Formula; Case; Theory; Remark; Binding energy relative to 2 separated H interstitials 2.1 Å deep in amorphous Al2O3 (positive for binding), with the Fermi level at the a-Al2O3 midgap [eV]
V_O + 2 H near the a-Al2O3/a-SiO2 interface; depth in a-Al2O3 = 2.6 Å, relative to interface 1; DFT-HSE06; "one site in one model; a nearby site is lower; a lower state of another sort isn't counted; a lower structure may be missing; the passivant doesn't stay bonded at the defect; includes a wider rearrangement of the stack; not checked against measurements"; 1.85